At the r²SCAN+rVV10 level, Cd2Ge2As3P (C2) shows a minimum anti-site pair energy of 1.31 eV.
At the DFT-r2SCAN level, tetragonal scheelite BiVO4 (I41/a) shows a minimum anti-site pair energy of 2.56 eV.
At the DFT-r2SCAN level, orthorhombic LiMgN shows a minimum anti-site pair energy of 0.53 eV.
At the r²SCAN+U level, Mn2Ge3O8 (C2/m) shows a minimum anti-site pair energy of 2.85 eV.
At the DFT-r2SCAN level, AgRuTe4 (P2/m) (elements: metals) (remark: another defect is cheaper) shows a minimum anti-site pair energy of 1.28 eV.
At the DFT-HSE06 level, Ag2BeGeS4 (I-4) shows a minimum anti-site pair energy of 1.19 eV.
At the r²SCAN+rVV10 level, Mg2ZnTe3 (Cc) shows a minimum anti-site pair energy of 0.01 eV.
At the DFT-r2SCAN level, NiWO4 (P2/c) (elements: metals) shows a minimum anti-site pair energy of 4.34 eV.
At the DFT-r2SCAN level, Ti2Co3Pt3 (Pmmm) (elements: metals) shows a minimum anti-site pair energy of -0.06 eV.
According to DFT-r2SCAN, Mn6AlGe (Cmmm) (elements: metals) has a minimum anti-site pair energy of -0.04 eV.
According to DFT-r2SCAN, FeTiTaO6 (P4_2nm) has a minimum anti-site pair energy of 0.06 eV.
At the DFT-r2SCAN level, CoSn3 (I41/acd) shows a minimum anti-site pair energy of 2.13 eV.
At the r²SCAN+rVV10 level, Sc7Au2Te2 (Imm2) shows a minimum anti-site pair energy of 1.30 eV.
According to DFT-r2SCAN, MnFeGa (Pnma) has a minimum anti-site pair energy of 0.30 eV.
According to DFT-r2SCAN, VFe6Ge (P4/mmm) (elements: metals) has a minimum anti-site pair energy of 0.65 eV.
At the r²SCAN+rVV10 level, RaCu (P6_3/mmc) (remark: another defect is cheaper) shows a minimum anti-site pair energy of 3.29 eV.